| Formula | Space group | Case | lab value | Functional | Remark | Result |
|---|---|---|---|---|---|---|
| BiMg$_{2}$O$_{6}$Sb | R3 | - | - | r²SCAN | - | shear modulus G 69 GPa; Young modulus 176 GPa |
| B$_{6}$Co$_{20}$V$_{3}$ | Fm-3m | - | - | r²SCAN | - | magnetization M 0.74 μ_B/atom |
| ScCuZnP2 | P3m1 | temperature: 300 | - | r²SCAN | without scattering by electrons | lattice contribution to the thermal conductivity at 300 K, maximized over direction (Boltzmann equation, r2SCAN functional) 5.35 W/(m·K); mean κ$_{lat}$ at 300 K with no phonon–isotope scattering (r2SCAN phonon BTE) 4.65 W/(m·K); BTE-calculated LTC along the a axis at 300 K using r2SCAN 5.35 W/(m·K); b-axis κ$_{l}$ at T = 300 K obtained by solving the BTE with the r²SCAN functional 5.35 W/(m·K); r2SCAN BTE lattice thermal conductivity along c at 300 K 3.08 W/(m·K) |
| B$_{4}$O$_{12}$Si$_{3}$ | I-43d | - | - | HSE | - | calculated E$_{gap}$ 7.89 eV |
| Co$_{4}$Ga$_{5}$Pt | R-3m | (11-23) surface plane | - | r²SCAN | - | specific surface energy 1.55 J m-2 |
| Cs$_{2}$O$_{6}$SbV | Pnma | temperature: 900, bands: hse06, carriers: electrons, doping: 19 | - | r2SCAN's bands fitted to HSE06's (with spin-orbit coupling) | - | E$_{g}$ of the adopted band structure in HSE06 with spin-orbit interaction 4.44 eV |
| BO$_{3}$W | R-3c | temperature: 300, grain: 20 | - | r2SCAN+U | - | four-phonon contribution to the total scattering rate of heat-carrying phonons at 300 K (BTE, r2SCAN+U) 3.5 %; thermal-conductivity-weighted median phonon mean free path Λ$_{50}$ at 300 K (Boltzmann transport, r2SCAN with Hubbard U) 93.0 nm |
| BaO$_{4}$Zn$_{3}$ | Cmc2$_{1}$ | - | - | r²SCAN | - | static k value 12.9 |
| magnetite (ferroferric oxide) | - | - | formation enthalpy = -1118 kJ/mol (magnetite, 298 K) | r²SCAN | - | ΔE$_{f}$ -1.64 eV atom⁻¹ |
| HfZr3O8 | P1 | - | - | DD-r2SCANH with spin-orbit coupling | - | DD-r²SCANH E$_{g}$(min. direct) − E$_{g}$(fundamental) 0.21 eV |
| Na2Mg2Zn15 | R-3m | - | - | r²SCAN | - | volume per atom 16.3 Å3/atom |
| Hf$_{2}$RhSb$_{3}$Ti$_{3}$ | P6$_{3}$/mcm | (11-22) surface plane | - | GGA-PBEsol | - | work function 3.95 eV |
| CoHfNiSi$_{2}$Ta | R3m | - | - | HSE | - | calculated E$_{gap}$ 1.46 eV |
| CuAu-ordered GaAlAs2 | P-4m2 | temperature: 300 | Al0.5Ga0.5As (alloy, F-43m): thermal conductivity = 11 W/(m K) (alloy) | Boltzmann equation in r2SCAN | - | lattice thermal conductivity (κ$_{xx}$ + κ$_{yy}$ + κ$_{zz}$)/3 at 300 K in r2SCAN 43.4 W/(m·K); minimum over directions of the lattice thermal conductivity κ$_{l}$ at 300 K from r2SCAN Boltzmann transport 38.89 W/(m·K); ratio of largest to smallest principal lattice thermal conductivity at 300 K from the phonon Boltzmann equation at the r²SCAN level 1.17; mean fractional phonon linewidth at T = 300 K from r²SCAN Boltzmann transport calculations 0.30 %; relative coherence contribution to the lattice thermal conductivity at 300 K (BTE, r2SCAN) 0.00 % |
| AlGa$_{2}$InSb$_{4}$ | I-42m | - | - | r2SCAN+rVV10 | - | calculated density 5.30 g/cm³; E$_{compound}$ − E$_{competing}$ phases 10 meV per atom; cohesive energy (E$_{coh}$) 3.16 eV atom⁻¹ |
| CoCuNi$_{2}$ | R-3m | - | - | r²SCAN | - | calculated density 9.24 g/cm³; E$_{compound}$ − E$_{competing}$ phases 38 meV per atom; cohesive energy (E$_{coh}$) 4.46 eV atom⁻¹; D(E$_{F}$) 0.83 per eV per atom |
| Pt$_{2}$Sb$_{2}$SnTe | P2$_{1}$ | - | - | HSE | - | calculated E$_{gap}$ 0.08 eV |
| AsIn$_{3}$Te$_{2}$ | P-3m1 | - | - | r2SCAN+rVV10 | - | volume per atom 27.0 Å3/atom |
| Zn$_{2}$GeO$_{4}$ (zinc germanate) | P4$_{1}$22 | wavelength: 266, thickness: 1200, diameter: 40, bias: 3, gap: HSE06, bands: semilocal | - | AMSET (on r2SCAN's bands) | - | electron mobility in the photodiode 258.8 cm² V⁻¹ s⁻¹; photodiode hole mobility μ$_{h}$ 14.6 cm² V⁻¹ s⁻¹ |
| BMnSi | I4mm | (001) surface plane, spin-paired calculation | - | r²SCAN | may be polar | specific surface energy 2.89 J m-2 |
| MgIn2GeP4 | I-4 | - | - | HSE | - | volume per atom 23.8 Å3/atom |
| uzonite (tetraarsenic pentasulfide) | - | - | - | r2SCAN+rVV10 | - | shear modulus G 9 GPa; Young modulus 21 GPa |
| CsAsO3 | Cmce | - | - | DD-r2SCANH with spin-orbit coupling | - | DD-r²SCANH E$_{g}$(min. direct) − E$_{g}$(fundamental) 0.00 eV |
| Lu$_{2}$MoO$_{6}$ | P321 | - | - | r2SCAN+U | - | bulk modulus B 128 GPa |